| Compound | Symmetry | System | Functional | Remark | Result |
|---|---|---|---|---|---|
| second transition state for Ga–P bond breaking in GaP etching by liquid water (cluster model Ga(OH)$_2$(H$_2$O)-PH$_2$) | - | 4 further explicit waters, in pure water, hydrolysis; at this point: Ga-P breaks | ωB97M-V/SMD//B3LYP-D4 | - | Wiberg bond order between the central Ga and the leaving P 0.32; IAO atomic charge at the Ga centre 1.25 e; intrinsic atomic orbital (IAO) charge of the departing phosphorus 0.18 e |
| low-density a-InGaZnO$_4$ (ρ = 4.75 g/cm³) | - | Ga atom (neighbours O at 1.79, 1.85 and 1.93 Å; nearest metal Zn at 2.92 Å; 1.85 Å from the defect) with the most spin in its sphere at an O vacancy (charge +1; the missing O was bonded to 1 In and 2 Ga; nearest metals Ga at 1.9 Å, In at 2.2 Å, Ga at 2.6 Å, Zn at 3.2 Å and Zn at 3.3 Å) | HSE06 on r²SCAN geometries | not checked against measurements; a learned potential made the glass; this method's Ga and In couplings were 30 to 70% too small in two measured radicals; the isotropic part lacks core polarization; this form is never the stable one in HSE06 | ⁶⁹Ga isotropic hyperfine coupling constant 1142 MHz; ⁶⁹Ga principal hyperfine coupling (smallest in magnitude) 1090 MHz; gallium-69 principal hyperfine parameter A of intermediate magnitude 1094 MHz; ⁶⁹Ga hyperfine principal value (largest in magnitude) 1242 MHz |
| a-SiO$_2$ with OH coverage of 4.1 nm⁻² | - | O atom (in a molecule with no bond to the surface; bonded to C; accepting an H bond from O) of intact adsorbed EtCOOH, areal coverage of 0.69 per square nanometer | HSE06 ΔSCF on r²SCAN+rVV10 geometries | its lab check passed, but had no case like this; one small patch, and a learned potential made the glass; the surface is metastable, as it has a lower form | binding energy E$_b$ of the oxygen 1s level with respect to the vacuum level of the surface without adsorbates (calibrated to one measured line) 537.68 eV; O 1s binding energy shift relative to the substrate peak -0.49 eV |
| formation of SiH$_2$Cl and SiCl$_4$ from SiH$_2$Cl$_2$ and SiCl$_3$ via gas-phase abstraction | - | - | r²SCAN-D4//ωB97X-D3(BJ) | - | enthalpy change from reactants to products at 298 K 7.7 kJ mol⁻¹ |
| surface reaction CHOH_ads → HCO_ads + H_ads on IrAl(110), Al/Ir termination | - | - | RPBE//rev-vdW-DF2 | not checked against measurements | ΔE$_r$ (each adsorbed species calculated separately) -0.52 eV |
| L12 zirconium trialuminide | Pm-3m, #221 | - | HSE06 | not checked against measurements | S$_F$, summed over both spins 31.2 Å⁻²; mean Fermi velocity v$_F$ 10.1 ×10⁵ m/s; N(E$_F$) 0.365 states/(eV atom) |
| amorphous indium gallium zinc oxide with an atomic ratio of In:Ga:Zn = 4:1:1 | - | Zn atom (with a share of the trapped electrons; neighbours O at 1.97, 1.98 and 2.47 Å; nearest metal In at 2.53 Å; 2.32 Å from the defect) at interstitial H (charge -1; as a hydroxyl; nearest metals Zn at 2.3 Å, In at 2.5 Å, In at 2.6 Å, In at 2.6 Å and In at 2.8 Å) | r2SCAN | such values missed their lab check; a learned potential made the glass; it may ionize in a larger cell; metals trap two of the electrons, and in HSE06 such forms are almost never as stable as charge +1 | ⁶⁷Zn NQCC (C_Q) 37.5 MHz; electric field gradient asymmetry parameter 0.50 |
| SiO2 on Si(110) | - | Si atom (bonded to 3 Si at 2.36 to 2.41 Å; 2.1 Å from the defect's centre; 3.2 Å into the Si from the interface) at a Si vacancy (charge -2; 4.8 Å into the Si from the interface) in a stack | HSE06 ΔSCF | atoms' shifts narrowly missed their lab check; one small model of the interface; the frozen core made Si's shifts 12% too large in test molecules | BE(Si 2p) − mean BE(Si 2p inside defect-free Si) -1.04 eV |
| amorphous HfO$_2$ with 6.7×10¹⁴ OH/cm² | - | reaction O-H* + MoO2Br2 → O-MoO2Br* + HBr, 1.19 nm² supercell | r²SCAN+rVV10 | not checked against measurements; one patch of a glass that a learned potential made | E(adsorbed products) − E(separated reactants) -1.43 eV; overall reaction energy, separated reactants to separated products -1.15 eV; desorption energy E$_{des}$ of the gas-phase product 0.28 eV |
| amorphous In-Ga mixed oxide with a molar In-to-Ga ratio of 2:1 | - | O atom (bonded to 3 In and 1 Ga at 1.82 to 2.57 Å), defect-free, melt-quenched sample 1 | r²SCAN with semicore states | such values missed their lab check; a learned potential made the glass | electric quadrupole coupling constant C_Q of the O-17 nucleus 4.42 MHz |
| monoclinic (P21/c) HfO2 with Te on 6.25% of the cation sites | - | stress-free, one quasi-random Hf30Te2O64 cell | LDA | not checked against measurements | energy above the polar orthorhombic phase (Pca2_1) -50.1 meV per formula unit |
| F/NH-terminated β-Si$_3$N$_4$(0001) (6.0 F/nm², 6.0 NH/nm²) after adsorption of 5.3 HF/nm² | - | 1.50 nm² surface cell | r²SCAN+rVV10 | a rebuilt layer, which a real surface needn't reach | average Bader charge before modification on lifted surface N bonded to 1 added H -2.01 e; mean net Bader charge after modification, lifted surface N atoms bonded to 1 added H atoms -1.62 e; ⟨d(N–Si)⟩ before modification (unbroken back bonds, lifted surface N bound to 1 added H) 1.693 Å; average length of the intact N–Si back bonds after surface modification (lifted surface N bonded to 1 added H) 1.686 Å |
| the 180° domain wall on (010) in polar orthorhombic (Pca21) Hf0.964La0.018Ta0.018O2 | - | with the tetragonal pattern reversed and the polar layers in register, which is locally Pbca, one random arrangement of 168 sites | r²SCAN+rVV10 | not checked against measurements | σ$_{DW}$ -30 mJ/m² |
| O(2×2)/Ru(0001) surface with hcp-site O at 1/4 ML coverage | - | F atom (bonded to W; one of 4 alike) of intact adsorbed WF6, areal coverage of 0.99 per square nanometer | PBEsol ΔSCF on r²SCAN+rVV10 geometries | its lab check passed, but had no case like this; partly dissociated, with a bond stretched by over 18%; a bond of the surface opens | F 1s binding energy (referenced to the Fermi level, calibrated to one measured line) 683.61 eV |
| wurtzite GaN | P63mc | Al on Ga's site, neutral, 1e20 defects/cm³ | r²SCAN + T-matrix and Boltzmann transport | this method missed its lab check | mode-averaged phonon-defect scattering rate at 1 THz with only the interatomic force constants (IFCs) perturbed 0.00096 ns⁻¹; mode-averaged phonon-defect scattering rate at 1.5 THz with only the interatomic force constants (IFCs) perturbed 0.0049 ns⁻¹; mode-averaged phonon-defect scattering rate at 2 THz with only the interatomic force constants (IFCs) perturbed 0.016 ns⁻¹; mode-averaged phonon-defect scattering rate at 3 THz with only the interatomic force constants (IFCs) perturbed 0.11 ns⁻¹; mode-averaged phonon-defect scattering rate at 4 THz with only the interatomic force constants (IFCs) perturbed 0.79 ns⁻¹; mode-averaged phonon-defect scattering rate at 6 THz with only the interatomic force constants (IFCs) perturbed 6.2 ns⁻¹ |
| an isolated pair of neutral In and Os atoms | - | lowest electronic state found, spin-unrestricted | scalar-relativistic r²SCAN | - | ⟨S**2⟩ at r = 1.5 Å 0.76; ⟨S**2⟩ at r = 1.6 Å 1.08; ⟨S**2⟩ at r = 1.8 Å 3.79; ⟨S**2⟩ at r = 2 Å 3.80; ⟨S**2⟩ at r = 2.2 Å 3.78; ⟨S**2⟩ at r = 2.4 Å 3.80 |